DFT results

When BeZnAs₂ (beryllium zinc arsenide) (space group Pca2₁, #29) is calculated with HSEsol, the magnetic moment is 0.00 μ_B/atom.
We ran DFT-r2SCAN on Al2Zr5N7 (space group P3m1) and found that its magnetic moment is 0.00 μ_B/atom.
We ran r²SCAN+rVV10 on Y8CoAl7W8O48 (space group P1) and found that its magnetic moment is 0.00 μ_B/atom.
When ordered SnAs₁.₅P₀.₅ (space group Pbam, #55) is calculated with DFT-HSE06, the magnetic moment is 0.00 μ_B/atom.